Calculated properties

Q: What does r²SCAN give for an O atom (bonded to 2 Ga and 1 Zn; 2.80 Å from the defect) at an O vacancy (charge +2; the missing O was bonded to 1 Ga and 2 Zn; nearest metals Zn at 2.2 Å, Zn at 2.4 Å, Ga at 2.5 Å, Ga at 2.7 Å and Ga at 2.7 Å) in a-InGaZnO₄ (cooling rate 270 K/ps) (remark: such values missed their lab check; a learned potential made the glass; includes a lasting rearrangement of the glass)?
A: The ¹⁷O quadrupolar coupling constant C_Q is 5.45 MHz and the EFG tensor asymmetry is 0.30.